Computed values

Σ43 (761)[-111] symmetric tilt grain boundary in diamond-cubic Si
functional: r²SCAN
remark: from thin grains and few k-points, so it can be tenths of an eV off; may depend on the cell's size
highest occupied level relative to the bulk valence band maximum: -0.01 eV
lowest empty level relative to the bulk conduction band minimum: 0.10 eV